We ran HSE06+D3(BJ) on B3PSb2 in P3m1, no. 156 (under biaxial strain of +2% in the (0001) plane, other dimensions fixed) and found that its calculated band gap is 1.15 eV.
We ran mBJ on HfO6Pb2Sn in I4mm, no. 107 (at 2 gigapascals) and found that its hole mass (harmonic mean over directions) is 0.775 m_e.